{"formula": "tetragonal rutile O2Sn", "case": "complex of Sn-site In and O-site F, charge +1, spin 1/2, about Cs symmetry, nucleus: Sn with 5 O at 2.00 to 2.06 Å and 1 F at 2.17 Å, 3.91 Å from the atom with the most spin", "xc": "PBEsol on HSE06 geometries", "remark": "the isotropic part lacks core polarization", "a_iso(¹¹⁹Sn) [MHz]": 18.1, "¹¹⁹Sn dipolar hyperfine coupling T (A∥ = a_iso + 2T) [MHz]": -0.14}